DFT results

We ran PBEsol on ZnHg3STe3 (space group R3m, rhombohedral) and found that its a-axis length is 8.816 Å, its unit-cell edge length c is 10.79 Å, its theoretical density is 7.424 g/cc and its mean nearest-neighbour (NN) spacing is 2.559 Å. We ran PBEsol on Mg2Ge3 (space group C2/m, monoclinic) and found that its a-axis length is 4.918 Å, its b lattice parameter is 4.921 Å, its unit-cell edge length c is 8.204 Å, its theoretical density is 4.668 g/cc, its mean nearest-neighbour (NN) spacing is 2.845 Å and its lattice angle β of the conventional cell is 107.2 deg.